compound	symmetry	method	volume [A^3/atom]
Na2S3	Cmc21	DFT (PBEsol)	20.5